DFT results

PBEsol+D3 run on Cu₂SiS₃ in Imm2, (010) biaxial strain, ε = -1.5% finished: volume = 16.6 A^3/atom
r2SCAN run on monoclinic HfO₂ finished: formation energy = -3.80 eV atom⁻¹ [measured: formation enthalpy = -1140 kJ/mol (monoclinic, 298 K)]
HSE06+BSE run on ordered AlTa₀.₅Nb₀.₅O₄ in Imm2 finished: binding energy of the lowest Q = 0 exciton = 0.678 eV, 589 nm refractive index with excitonic contributions included = 2.204
GFN1-xTB (tight binding) run on ordered W₀.₅Mo₀.₅S₂ in P6̄m2, [112̄0] axis strained by -3%, remaining dimensions unchanged (remark: doubtful: it relaxed to a cell whose proportions differ from the given one's by over 8%) finished: strain-induced change in total energy = 9.316 meV/atom, σ (uniaxial, tension positive) = -6.013 GPa
r2SCAN run on IrNiSi in P42/mmc finished: formation energy = -0.54 eV atom⁻¹
TPSS run on Ag₇AuSn₂Sb₂ in Fmm2 (remark: doubtful: it includes the strain energy of another functional's geometry) finished: formation energy = 0.00 eV atom⁻¹
r2SCAN run on ordered Sr₀.₇₅Ca₀.₂₅Ge in Cm finished: DOS within ~0.4 eV of E_F = 0.357 states/eV per atom, maximum phonon frequency at Γ (simulation cell) = 196.3 cm⁻¹, SrGe–CaGe mixing energy (Cmcm endmembers as reference) = 10.48 meV/atom
PBEsol run on Y4Ti4SiGe3 in I4mm finished: bulk elastic modulus = 95 GPa
HISS run on PtAg2Cu3 in P2/m finished: volume = 14.4 A^3/atom
LDA run on PdAuIn2 in P-3m1 finished: DOS within ~0.4 eV of E_F = 0.385 states/eV per atom
HSE03 run on BaSrPdGa in R3m, at 2 GPa finished: softest optical mode frequency at q = 0 (negative if unstable) = 56.18 cm⁻¹
r2SCAN-L run on Mg₂CdSe₂Te in Cmc2₁ finished: volume = 29.0 A^3/atom